Simulation summary

(1 0 0)-oriented Cl4Cs2I2Nb surface [I4/mmm], 3.9 Å film by r2SCAN+SOC => D(E) averaged from about 0.2 eV below to about 0.2 eV above E_F 1.282 states/eV per atom
(0 0 1)-oriented Ge2MoSi4Ta2 surface [C2], 19.8 Å film by vdW-DF-cx => D(E) averaged from about 0.2 eV below to about 0.2 eV above E_F 0.498 states/eV per atom
(0 1 0)-oriented ordered NiGe0.25Si0.75 surface [Pmn21], 10.4 Å film by r²SCAN (remark: doubtful) => D(E) averaged from about 0.2 eV below to about 0.2 eV above E_F 0.354 states/eV per atom
IrPtRh2 [R-3m] by mBEEF => D(E) averaged from about 0.2 eV below to about 0.2 eV above E_F 1.197 states/eV per atom, average Fermi velocity 4.815 10⁵ m/s
PtRh2V [Ama2] by r2SCAN+SOC => D(E) averaged from about 0.2 eV below to about 0.2 eV above E_F 0.728 states/eV per atom
(11-20)-oriented Ag3Au3In2 surface [P3m1], 7.4 Å film by HISS => D(E) averaged from about 0.2 eV below to about 0.2 eV above E_F 0.244 states/eV per atom
(1 1 0)-oriented Au3Pt surface [P4/mmm], 6.1 Å film by r²SCAN => D(E) averaged from about 0.2 eV below to about 0.2 eV above E_F 0.428 states/eV per atom
Al, (0001) thin film, about 14 Å thick, with Ti for the outermost Al by HSE06 => D(E) averaged from about 0.2 eV below to about 0.2 eV above E_F 0.616 states/eV per atom, spin polarisation of the electronic states near the Fermi level 3.08 %, largest atomic spin magnetic moment 1.224 μB
(10-10)-oriented NiRh2 surface [P-3m1], 4.6 Å film by HSE06 => D(E) averaged from about 0.2 eV below to about 0.2 eV above E_F 0.486 states/eV per atom, spin polarisation of the electronic states near the Fermi level -25.29 %, largest atomic spin magnetic moment 1.235 μB
TaPt2 [I4/mmm], (110) surface, 4.8 Å film by HSE03+SOC => D(E) averaged from about 0.2 eV below to about 0.2 eV above E_F 0.592 states/eV per atom
AgCu [Cmmm] by HSE06 => D(E) averaged from about 0.2 eV below to about 0.2 eV above E_F 0.217 states/eV per atom
(0 1 0)-oriented AgCuNiSn surface [Ama2], 8.9 Å film by HSEsol (remark: doubtful) => D(E) averaged from about 0.2 eV below to about 0.2 eV above E_F 0.343 states/eV per atom